Calculated properties

Calculations on Ti3ZrO8 (No. 122) with HSE06+D3 yield an atomic volume of 11.8 Å^3/atom.

With r²SCAN, we obtain for TaBP2O9 (No. 120) an atomic volume of 12.2 Å^3/atom.

With r²SCAN, we obtain for ReTaSi4 (No. 123) an atomic volume of 13.6 Å^3/atom.

With r²SCAN, we obtain for Pd12P2H5 (P4mm) an atomic volume of 11.7 Å^3/atom.

With r2SCAN+rVV10, we obtain for Hg3Te2S (No. 44) an atomic volume of 31.4 Å^3/atom.

Calculations on Y8CP6 (No. 225) with r²SCAN yield an atomic volume of 23.6 Å^3/atom.

With r2SCAN+rVV10, we obtain for TaSe5 (No. 63) an atomic volume of 24.8 Å^3/atom.

With GGA-PBEsol, we obtain for AlAg3BaSi (No. 187) an atomic volume of 20.7 Å^3/atom.

With r²SCAN, we obtain for LiMgAs (F-43m) an atomic volume of 19.6 Å^3/atom.

With r2SCAN+rVV10, we obtain for BeOsSi (No. 107) an atomic volume of 11.2 Å^3/atom.

Calculations on RhIrSe3 (R32) with r2SCAN+rVV10 yield an atomic volume of 18.9 Å^3/atom.

With r²SCAN, we obtain for Ga2Bi5Y2O11 (No. 39) an atomic volume of 16.7 Å^3/atom.